| Formula | Space group | System | Method | Result |
|---|---|---|---|---|
| Ag2ZrTeO6 | R-3 | - | DFT-r2SCAN | G-modulus 74.2 GPa; E-modulus 195 GPa; Poisson ratio 0.32; volumetric mass density 7.16 g/cm^3; bulk modulus −V(∂P/∂V) 177 GPa; universal anisotropy index A^U 0.30 |
| Hf<sub>3</sub>C<sub>2</sub>P | P6<sub>3</sub>/mmc | - | DFT-r2SCAN | CIELAB lightness 77; CIELAB a* (+ red, − green) -9; b* coordinate in CIELAB colour space 6; CIELAB chroma C* 11 |
| Nb<sub>2</sub>MoGa<sub>2</sub> | P4/mbm | - | DFT-r2SCAN | ΔE<sub>f</sub> -0.34 eV/atom |
| AgTi<sub>2</sub>(AsO<sub>4</sub>)<sub>3</sub> | R-3c | - | DFT-r2SCAN | electric field gradient V<sub>zz</sub> at Ag -5.33 ×10²¹ V/m²; EFG asymmetry (Ag) 0.00; electric field gradient V<sub>zz</sub> at Ti 0.27 ×10²¹ V/m²; EFG asymmetry (Ti) 0.00; Ti quadrupolar coupling constant C<sub>Q</sub> (absolute value) 1.60 MHz; highest nuclear quadrupole resonance frequency of titanium 0.342 MHz |
| BaCuSi2 | Pmmn | - | DFT-r2SCAN | mean atomic volume 21.8 Å³/atom |
| Na<sub>3</sub>TlAt<sub>4</sub> | Cmmm | - | r2SCAN shifted to the HSE06 gap + SOC | refractive index in the long-wavelength limit 2.23; electronic contribution to the dielectric constant 4.98; real refractive index (589 nm) 2.45; Δn(λ → ∞) 0.024; optical birefringence at 589 nm 0.035; direct optical absorption onset E<sub>onset</sub> at 1 μm⁻¹ 2.68 eV |
| Rb<sub>2</sub>HfI<sub>2</sub>Cl<sub>4</sub> | I4/mmm | - | r2SCAN shifted to the HSE06 gap + SOC | direct optical absorption onset E<sub>onset</sub> at 1 μm⁻¹ 3.88 eV; computed excess of the optical onset over the energy gap 0.12 eV; direct optical absorption onset E<sub>onset</sub> at 10 μm⁻¹ 4.12 eV; linear absorption coefficient (direct transitions, 589 nm) 0.00 per μm; ideal solar cell efficiency for a 0.5 μm thick absorber with direct absorption only 0.2 % |
| BaFe<sub>2</sub>GeN<sub>2</sub> | P2<sub>1</sub>/m | - | DFT-r2SCAN | average volume of barium atoms by Bader partitioning 27.0 Å³; average volume of iron atoms by Bader partitioning 11.5 Å³; average volume of germanium atoms by Bader partitioning 27.3 Å³; average volume of nitrogen atoms by Bader partitioning 16.8 Å³ |
| MgCoSn4 | P4/mmm | 119Sn Mössbauer spectrum | DFT-r2SCAN | Sn isomer shift relative to CaSnO<sub>3</sub> or SnO<sub>2</sub> 2.20 mm/s; ΔE<sub>Q</sub>(Sn) -1.17 mm/s; electric field gradient V<sub>zz</sub> at Sn 14.0 ×10²¹ V/m²; EFG asymmetry (Sn) 0.16 |
| Fr<sub>4</sub>Rb<sub>3</sub>F<sub>8</sub> | C2/m | - | DFT-r2SCAN | μ_0M_s 0.028 T; degree of spin polarisation at the Fermi energy -86 % |
| CuRh(SO<sub>4</sub>)<sub>2</sub> | C2/m | - | DFT-r2SCAN | current spin polarization 100 % |
| Mo<sub>3</sub>Cr<sub>3</sub>Ga<sub>2</sub> | Pmm2 | - | DFT-r2SCAN | gallium 4p occupation number per atom 2.4; occupied Ga 4p band centre relative to E<sub>F</sub> -3.35 eV |
| Sc<sub>3</sub>MgHf<sub>2</sub> | P4/mmm | - | DFT-r2SCAN | average volume of scandium atoms by Bader partitioning 15.2 Å³; average volume of magnesium atoms by Bader partitioning 26.5 Å³; average volume of hafnium atoms by Bader partitioning 34.1 Å³ |
| CrSbF10 | P21/c | - | r2SCAN+U+rVV10 | on-site magnetic moment m_Cr 0.83 μ_B |
| Ce<sub>4</sub>AsTe<sub>3</sub> | I4/mmm | - | r2SCAN+rVV10 | μ_0M_s 0.005 T; degree of spin polarisation at the Fermi energy -2 % |
| Zr<sub>3</sub>RhPt<sub>2</sub>In<sub>2</sub>Al | Amm2 | - | DFT-r2SCAN | ε″ (interband, 3 eV) 18; ε″ (interband, 5 eV) 10 |